1. willemite-II silicon nitride: PBEsol+D3 (remark: doubtful: it includes the strain energy of another functional's geometry) ΔE relative to P31c 55.23 meV atom⁻¹